At the LAK + Landauer transport level, the asymmetric 52.2° grain boundary (3 -4 0)/(2 -11 10) (Σ75) in CsCl-type IrAl (remark: the same calculation in r2SCAN missed its lab check on pure metals' clean boundaries; a form of nearly equal energy has another resistance; may not be converged) shows a specific resistance of 11.7 fΩ m², a mean electron reflection probability of 76.7 % and a Landauer conductance per area of 0.06537 ×10¹⁵ S/m². According to HSE06, a single N-for-O substitution in a low-density model of amorphous InGaZnO₄ at 5.53 g/cm³ (O site originally coordinated by Zn (1.98 Å) and three In (2.15, 2.40 and 2.40 Å)) (remark: a learned potential made the glass; not checked against measurements, and a related check on crystals missed; a single hole may be bound too weakly; one site in one model) has an effective correlation energy U of -0.62 eV. At the PBEsol on rescaled r2SCAN geometries level, the bound vacancy–fluorine pair in cubic Pt (platinum) in Fm3̄m (F neighboring 12 Pt, incl. vacancy formation, μ_F from F₂(g)) (remark: not checked against measurements; run without spin, though r2SCAN would give the crystal moments) shows a solution energy (without zero-point energy) of 0.61 eV and a solution energy (with zero-point energy from r2SCAN) of 0.60 eV. At the r2SCAN+rVV10 level, the reaction O-H* + Hf(MeCp)2Me(OMe) → O-Hf(MeCp)2(OMe)* + CH4 (Hf(MeCp)2Me(OMe) = methoxo(methyl)bis(methylcyclopentadienyl)hafnium) at a full inhibitor layer of acetic acid (bound by AcOH + OH* → C2H3O2* + H2O; 3.4 per nm²), less one molecule per cell, on a-SiO₂ slab with 4.1 surface OH per nm² (in-plane cell area 1.45 nm²) (remark: not checked against measurements; one patch of a glass that a learned potential made; the slab has a lower form) shows a transition-state energy (relative to the separated reactants) of 0.05 eV, an activation barrier (from the adsorbed state) of 1.13 eV, a shift of the transition-state energy by the inhibitor (inhibited less uninhibited surface, each at its best site) of 0.79 eV, a reaction energy (from the separated reactants to the adsorbed products) of -2.25 eV and a reaction energy (from the separated reactants to the separated products) of -2.08 eV. At the scalar-relativistic r2SCAN level, a free pair of neutral silver and tungsten atoms (Φ = V/VC, with VC the bare-nucleus Coulomb repulsion, lowest electronic state found) (remark: not checked against measurements) shows a screening function (0.4 Å apart) of 0.0623, a screening function (0.45 Å apart) of 0.0484, a screening function (0.5 Å apart) of 0.0380, a screening function (0.6 Å apart) of 0.0246, a screening function (0.7 Å apart) of 0.0164 and a screening function (0.8 Å apart) of 0.0109. At the r2SCAN-D4//ωB97X-D3(BJ) level, the gas-phase dissociation GaMe2(OEt) → GaMe2 + OEt (remark: not checked against measurements; a structure keeps a stray imaginary mode) shows a bond dissociation energy at 0 K of 3.83 eV. According to HISS, P on O's site in alpha-Al2O3 in R-3c (net spin 1 μB at charge +2 and 0 μB at charge +1, in a metastable form at charge +1) (remark: one charge is never the lowest (negative U)) has a mass-weighted displacement ΔQ between the charge states (+2/+1) of 2.29 amu^½ Å and a largest displacement of an atom between the charge states (+2/+1) of 0.24 Å. At the HSE06 level, As on Al's site in AlSb in F-43m (neutral) (remark: from a small supercell, whose images affect the defect strongly) shows an on-site force constant of As (softest direction) of 7.3 eV/Å², an on-site force constant of As (intermediate direction) of 7.5 eV/Å² and an on-site force constant of As (stiffest direction) of 7.6 eV/Å². At the HSE06 level, hexagonal wurtzite Al₀.₇₅Sc₀.₂₅N with a cation-site Si fraction of 8.33% and an anion-site C fraction of 8.33% (fully relaxed Al₃₂Sc₁₂Si₄C₄N₄₄ supercell, one special quasi-random structure) (remark: this method missed its lab check) shows a calculated band gap (counting any defect levels) of 3.6 eV. At the B3LYP-D4/C-PCM with no outer waters level, Ga(C₃H₅O₃)(H₂O)₄²⁺ (aq) (octahedral, singlet, ligand bound by 1 alcohol OH and 1 carboxyl O, protonated at coordinated alcohol O; ligand, in any protonation state: L-lactate) shows a O-H bond length of the most positive H of 0.975 Å, a zero-point energy of 488.4 kJ/mol and a coordination number of Ga of 6. According to r2SCAN, the Ni adatom on Al-terminated D513 Ni2Al3(0001) (unreconstructed, termination with the lowest surface energy) (remark: this method missed its lab check on pure metals' adatoms; this ideal face wouldn't be stable in equilibrium) has a migration barrier of 1.59 eV and an activation energy of diffusion, formation plus migration (stoichiometric crystal at 300 °C) of 2.37 eV. At the ωB97X-D3(BJ) level, gaseous Sc(SiMe3)Cl2⁻ (doublet, anion of: dichloro(trimethylsilyl)scandium) shows a zero-point energy of 3.065 eV.